Calculated properties

SevenNet-l3i5 (machine-learned potential) run on Mg2Rh (space group No. 139) finished: formation energy = -0.43 eV/atom
DFT-PBEsol run on NbB2 (space group No. 164), substitutional Ge impurity at the Nb site, 1 of 18 replaced finished: substitution energy = 5.12 eV
r2SCAN+D3(BJ) run on ScRhIn5 (space group No. 123), neutral missing Rh atom, relative to the pure elements, supercell of 28 atoms finished: formation energy = 1.78 eV
PET-OMat-S (machine-learned potential) run on Nb4Co5Ni3 (space group No. 6) finished: transverse speed of sound in a polycrystal = 3.057 km/s, elastic Debye temperature = 434.9 K
rev-vdW-DF2 run on YPdAs (space group No. 62) finished: calculated band gap = 0.00 eV
DFT-HSE06 run on MgAlInTe4 (space group No. 40) finished: electron effective mass = 0.20 m_e
r2SCAN-L run on YZrCo2 (space group P4/mmm) (remark: doubtful: it includes the strain energy of another functional's geometry) finished: formation energy = -0.28 eV/atom
CHGNet 0.3.0 (machine-learned potential) run on Sr2CoReO6 (space group No. 14), (010) facet, 11.0 Å thick film (remark: not the ground state) finished: surface energy = 0.69 J/m2
r2SCAN+D3(BJ)-ATM run on RbZn2BO3Br2 (space group No. 155), neutral missing Br atom, 36-atom simulation cell finished: net spin moment of the cell = 1 μB, largest spin moment on one atom = 0.116 μB
DFT-HSE06 run on Ti2Sn (space group No. 139), (001) facet, 18.0 Å thick film finished: calculated band gap = 0.00 eV
DFT-HSE06 run on Cu2MoBr6, substitutional Cl impurity at the Br site in a sheet, 1 of 24 replaced finished: substitution energy = -0.32 eV
DFT-r2SCAN run on NbGe (space group No. 198), (001) facet, 10.2 Å thick film finished: work function = 4.08 eV
BLYP+U+SOC run on ordered EuZn2Si1.5Ge0.5 (space group No. 38) finished: calculated band gap = 0.00 eV
DFT-HSE06 run on ScAgZn2 (space group No. 225), substitutional Hf impurity at the Sc site, 1 of 8 replaced finished: density of states within about 0.4 eV of the Fermi level = 0.287 states/eV per atom
DFT-HSE06 run on HfMnO4 (space group No. 13), substitutional F impurity at the O site (next to 2 Hf and 1 Mn), 1 of 16 replaced (remark: not the ground state) finished: calculated widest gap near the Fermi level = 2.626 eV, calculated gap between filled and empty levels = 2.626 eV, net spin moment of the cell = 13 μB, largest spin moment on one atom = 3.433 μB
HSE06+D3 run on In2TeSe (space group P63mc) finished: electron effective mass = 0.12 m_e
DFT-r2SCAN run on ordered In0.6Al0.4P (space group No. 5), (100) facet, 18.1 Å thick film finished: electron affinity = 4.09 eV
r2SCAN+SOC run on ZrAg2In (space group No. 99) finished: density of states within about 0.4 eV of the Fermi level = 0.560 states/eV per atom
DFT-PBEsol run on ScAsO3 (space group No. 160) finished: volume = 14.4 Å³/atom
DFT-HSE06 run on YbPdTl (space group No. 157), substitutional In impurity at the Tl site, 1 of 9 replaced finished: substitution energy = -0.36 eV
DFT-PBEsol run on pseudolyonsite (Cu3V2O8), substitutional Mn impurity at the Cu site (site 1 of 2), 1 of 6 replaced (remark: not the ground state) finished: density of states within about 0.4 eV of the Fermi level = 0.259 states/eV per atom, spin polarisation near the Fermi level = -53.62 %, net spin moment of the cell = 7.999 μB, largest spin moment on one atom = 3.223 μB
DFT-r2SCAN run on NdP5 (space group P21/m), (001) surface, 5.2 Å film finished: magnetic moment = 0.50 μB/atom
DFT-HSE06 run on Cr2PdTe6 (space group No. 162), 2D sheet, 2L finished: density of states within about 0.2 eV of the Fermi level = 0.283 states/eV per atom, spin polarisation near the Fermi level = 5.92 %, largest spin moment on one atom = 3.258 μB
DFT-HSE06 run on Co3PdNi2 (space group P-6m2) (remark: doubtful: it includes the strain energy of another functional's geometry) finished: formation energy = 0.03 eV/atom
MACE-MPA-0 (machine-learned potential) run on Mg2Ag2BiSb (space group No. 74) finished: volume = 23.2 Å³/atom
DFT (LDA) run on BaAl4 (space group I4/mmm) finished: density of states within about 0.4 eV of the Fermi level = 0.305 states/eV per atom
PET-OMat-S (machine-learned potential) run on BaSrPdAg (space group F-43m), Cd substituting for Ag, 1 in 8 finished: substitution energy = 0.12 eV
WC run on ordered In2.5Al0.5N2P (space group No. 156), substitutional Zn impurity at the In site (site 5 of 5), with 20% zinc finished: density of states within about 0.4 eV of the Fermi level = 0.146 states/eV per atom
DFT-HSE06 run on CrIr (space group No. 187) finished: calculated band gap = 0.00 eV
vdW-DF-C09 run on BaPd4SnP2 (space group No. 123), neutral P on the Sn site, relative to the pure elements, supercell of 32 atoms (remark: doubtful: it includes the strain energy of another functional's geometry) finished: formation energy = 0.47 eV
r2SCAN+D3(BJ) run on Pt3TaTeSe7 (space group No. 6), 2D sheet, 1 layer thick finished: mean distance to the nearest neighbour = 2.518 Å, height between the outermost atoms = 3.485 Å, lattice constant a = 3.676 Å, lattice constant b = 12.49 Å
DFT-r2SCAN run on ordered BaZr0.5Ti0.5O3 (space group No. 99), neutral Zr interstitial, relative to the pure elements, supercell of 30 atoms finished: formation energy = 6.38 eV